[PET-OMat-S (machine-learned potential)] RuNiAl4 (R-3m): lowest optical phonon at the zone centre (negative if imaginary) = 94.56 cm⁻¹
[PET-OMat-S (machine-learned potential)] TaNb2P3 (Cm): lowest optical phonon at the zone centre (negative if imaginary) = 116.0 cm⁻¹
[PET-OMat-S (machine-learned potential)] SrTiO2Se (Pmm2), P = 2.5 GPa: lowest optical phonon at the zone centre (negative if imaginary) = -117.0 cm⁻¹
[PET-OMat-S (machine-learned potential)] In3AuSn (Cm) (remark: doubtful): lowest optical phonon at the zone centre (negative if imaginary) = 28.36 cm⁻¹
[DFT (PBEsol)] GeSi3 (P-4m2): lowest optical phonon at the zone centre (negative if imaginary) = 113.6 cm⁻¹
[PET-OMAD-S (machine-learned potential)] zircon lutetium orthovanadate: lowest optical phonon at the zone centre (negative if imaginary) = 88.95 cm⁻¹
[MACE-MPA-0 (machine-learned potential)] HfZrGe2O8 (C2/m): lowest optical phonon at the zone centre (negative if imaginary) = 64.52 cm⁻¹
[PET-OMAD-S (machine-learned potential)] SrZn4S5 (R-3m): lowest optical phonon at the zone centre (negative if imaginary) = -84.16 cm⁻¹
[DFT (PBEsol)] B2 RuAl (Pm-3m), +0.75% biaxial strain in the (111) plane: lowest optical phonon at the zone centre (negative if imaginary) = 310.9 cm⁻¹
[vdW-DF] rhombohedral bismuth (R-3m), -1.5% equibiaxial strain in (0001): lowest optical phonon at the zone centre (negative if imaginary) = 95.70 cm⁻¹
[PET-OMat-S (machine-learned potential)] InTe (Fm-3m), -2% uniaxial strain along [001]: lowest optical phonon at the zone centre (negative if imaginary) = 56.25 cm⁻¹
[PET-MAD-S 1.6 (machine-learned potential)] Cu2NI (I-4m2): lowest optical phonon at the zone centre (negative if imaginary) = 27.22 cm⁻¹
[MACE-MPA-0+D3(BJ) (machine-learned potential)] As2OSe2 (P4/nmm): lowest optical phonon at the zone centre (negative if imaginary) = -176.6 cm⁻¹
[PET-OMAD-S (machine-learned potential)] WTeS6 (R-3): lowest optical phonon at the zone centre (negative if imaginary) = 69.96 cm⁻¹
[GFN1-xTB (tight binding)] hcp palladium (P6_3/mmc): lowest optical phonon at the zone centre (negative if imaginary) = 60.75 cm⁻¹
[DFT (PBEsol)] Rb2SiF6 (Fm-3m), -1% uniaxial strain along [111]: lowest optical phonon at the zone centre (negative if imaginary) = 66.25 cm⁻¹, mean electronic relative permittivity = 1.953, long-wavelength refractive index (mean over directions) = 1.397, birefringence (extraordinary less ordinary index) = 0.000; vs experiment: unstrained Rb2SiF6 (Fm-3m): refractive index 1.3534 (at 589 nm)